Crystal & System & Theory & Remark & Solution energy (taking up bixbyite Gd2O3 and giving off monoclinic HfO2) [eV per Gd] & Magnitude of the change on doping in the vacuum-level step [eV] \\
\hline
a free-standing (111) film of 6 cation layers cut from monoclinic (P21/c) HfO2 & bare, doped with 2 Gd for Hf and 1 O vacancy per 49 Å² cell, dopants in the middle layers & PBEsol on r2SCAN+rVV10 geometries & not checked against measurements & 0.693 & 0.22 \\